First-principles data

| crystal | space group | system | experimental value | method | result |
|---|---|---|---|---|---|
| Be2NaRbO3 | #33 | - | - | r2SCAN+rVV10 | mass density 3.09 g/cc; energy relative to competing phases 24 meV atom⁻¹; cohesion energy 4.93 eV per atom |
| ordered Hg0.8Cd0.2O | #5 | - | - | r2SCAN+rVV10 | mass density 11.11 g/cc; energy relative to competing phases 67 meV atom⁻¹; cohesion energy 2.41 eV per atom |
| cubic Na3PSe4 | I-43m | - | - | r2SCAN meta-GGA | mass density 3.54 g/cc; energy relative to competing phases -21 meV atom⁻¹; cohesion energy 3.00 eV per atom |
| Cr2CeSi2C | #123 | - | - | DFT (PBE) | mass density 6.21 g/cc; energy relative to competing phases -80 meV atom⁻¹; cohesion energy 5.42 eV per atom; DOS at the Fermi level 0.86 per eV per atom |
| Pm2S | #164 | - | - | r2SCAN+rVV10 | mass density 6.26 g/cc; energy relative to competing phases 58 meV atom⁻¹; DOS at the Fermi level 0.54 per eV per atom |
| NiFeO5S | #15 | - | - | r2SCAN+U | mass density 4.15 g/cc; energy relative to competing phases 75 meV atom⁻¹ |
| TiScCsO4 | #11 | - | - | r2SCAN+rVV10 | mass density 4.19 g/cc; energy relative to competing phases 44 meV atom⁻¹; cohesion energy 6.30 eV per atom |
| lambda-Ta2O5 | #55 | - | Ta2O5 (orthorhombic): density = 8 g/cm³; Ta2O5 (rhombic): cohesive energy = 7.1745 eV per atom (0 K) | r2SCAN meta-GGA | mass density 8.51 g/cc; energy relative to competing phases 22 meV atom⁻¹; cohesion energy 7.37 eV per atom |
| TlCs3F6 | #14 | - | - | r2SCAN meta-GGA | mass density 5.05 g/cc; energy relative to competing phases -15 meV atom⁻¹; cohesion energy 3.59 eV per atom |
| NaTcO5P | #62 | - | - | r2SCAN meta-GGA | mass density 4.08 g/cc; energy relative to competing phases 44 meV atom⁻¹; cohesion energy 5.22 eV per atom |
| GaLiRb2F6 | #225 | - | - | r2SCAN meta-GGA | mass density 4.43 g/cc; energy relative to competing phases 10 meV atom⁻¹; cohesion energy 4.21 eV per atom |
| epsilon-FeO2H | - | - | FeO2H (goethite, Pnma): density = 4.268 g/cm³ | r2SCAN meta-GGA | mass density 4.46 g/cc; energy relative to competing phases 7 meV atom⁻¹; cohesion energy 4.61 eV per atom |
| NiCo4La | #187 | - | - | r2SCAN meta-GGA | mass density 8.27 g/cc; energy relative to competing phases 107 meV atom⁻¹; cohesion energy 4.56 eV per atom; DOS at the Fermi level 0.70 per eV per atom |
| Au3RbSe2 | #164 | - | - | r2SCAN+rVV10 | mass density 8.29 g/cc; energy relative to competing phases 24 meV atom⁻¹; cohesion energy 3.38 eV per atom |
| UFe2O6 | #162 | - | - | r2SCAN+U | mass density 7.12 g/cc |
| Rb4Fe4O7Cl2 | P-3 | - | - | DFT (PBE) | mass density 3.28 g/cc; energy relative to competing phases 23 meV atom⁻¹; cohesion energy 4.32 eV per atom |
| V2NiS4 | #12 | - | - | DFT (PBE) | mass density 4.63 g/cc; energy relative to competing phases 29 meV atom⁻¹; cohesion energy 4.78 eV per atom; DOS at the Fermi level 0.77 per eV per atom |
| CuSbS2 | #15 | spin-unpolarized | CuSbS2 (chalcostibite, Pnma): density = 4.95 g/cm³ | r2SCAN meta-GGA | mass density 4.80 g/cc; cohesion energy 3.38 eV per atom |
| LiSnN | P63mc | - | - | rev-vdW-DF2 | mass density 5.08 g/cc; energy relative to competing phases 29 meV atom⁻¹ |
| Tl3AgICl3 | R3m | - | - | r2SCAN+rVV10 | mass density 6.82 g/cc; cohesion energy 2.88 eV per atom |
| EuPb3Cl8 | #166 | - | - | r2SCAN+rVV10 | mass density 4.88 g/cc; energy relative to competing phases 96 meV atom⁻¹; cohesion energy 3.56 eV per atom; DOS at the Fermi level 0.26 per eV per atom |
| CrFe3KO7 | #143 | - | - | r2SCAN meta-GGA | mass density 3.95 g/cc; cohesion energy 5.02 eV per atom |
| BiAuSe2 | C2/m | no spin | - | r2SCAN+rVV10 | mass density 9.74 g/cc; cohesion energy 3.08 eV per atom; DOS at the Fermi level 0.168 per eV per atom |
| BeNi2Mn | #123 | - | - | r2SCAN meta-GGA | mass density 7.35 g/cc; cohesion energy 4.45 eV per atom; DOS at the Fermi level 0.266 per eV per atom |
| Pt6Si2B | #189 | - | - | r2SCAN meta-GGA | mass density 16.62 g/cc; energy relative to competing phases 198 meV atom⁻¹; cohesion energy 5.92 eV per atom; DOS at the Fermi level 0.39 per eV per atom |
| Re3Ir | P63/mmc | - | - | DFT (PBE) | mass density 21.12 g/cc; energy relative to competing phases -122 meV atom⁻¹; cohesion energy 7.94 eV per atom; DOS at the Fermi level 0.83 per eV per atom |
| Sr2AsF | I-42d | - | - | r2SCAN meta-GGA | mass density 4.23 g/cc; energy relative to competing phases 244 meV atom⁻¹; cohesion energy 4.02 eV per atom |
| FeZrF6 | P-1 | - | - | r2SCAN+U | mass density 3.49 g/cc; energy relative to competing phases 20 meV atom⁻¹ |
| Fe4SiO9PF | #5 | - | - | r2SCAN+U | mass density 4.01 g/cc; energy relative to competing phases 29 meV atom⁻¹ |
| Cs3NiC3N3 | #189 | - | - | r2SCAN meta-GGA | mass density 3.40 g/cc; energy relative to competing phases 11 meV atom⁻¹; cohesion energy 4.80 eV per atom |
| GdBaLiTe3 | #63 | - | - | DFT (PBE) | mass density 5.71 g/cc; energy relative to competing phases -19 meV atom⁻¹; cohesion energy 3.91 eV per atom |
| Mn2BaOS2 | #123 | - | - | r2SCAN+rVV10 | mass density 4.80 g/cc; energy relative to competing phases 55 meV atom⁻¹; cohesion energy 4.83 eV per atom |